First-principles data

| Compound | Space group | Functional | Total (electronic + ionic) dielectric constant | observed |
|---|---|---|---|---|
| PdK$_{3}$H$_{5}$ | P4/mbm, #127 | r2SCAN | 8.1 | - |
| C$_{9}$H$_{17}$NO$_{6}$ | P2$_{1}$, #4 | r2SCAN and r2SCAN+rVV10 | 4.2 | - |
| In5S5Cl | P21/m | r2SCAN | 26.9 | - |
| MnK$_{6}$Te$_{4}$ | P6$_{3}$mc, #186 | r2SCAN+rVV10 and HSE06 | 6.7 | - |
| ScAuTe$_{2}$ | P$\bar{4}$2$_{1}$m, #113 | r2SCAN and r2SCAN+rVV10 | 24.4 | - |
| TmRbS$_{2}$ | R$\bar{3}$m, #166 | r2SCAN and r2SCAN+rVV10 | 10.7 | - |
| BeZn$_{2}$MgO$_{4}$ | I$\bar{4}$2m, #121 | r2SCAN | 7.7 | - |
| CuLaBaTe$_{2}$Se | Cmcm, #63 | r2SCAN and r2SCAN+rVV10 | 14.5 | - |
| BaW2TeO9 | P21 | r2SCAN | 19.1 | - |
| MnGeO4 | Cmmm | r2SCAN+U and HSE06 | 16.3 | - |
| sillenite-type Bi$_{12}$GeO$_{20}$ | - | r2SCAN | 37.5 | static permittivity = 38.6 (for longitudinal-wave transducer element) |
| La$_{2}$CF$_{2}$ | P$\bar{3}$m1, #164 | r2SCAN | 77.8 | - |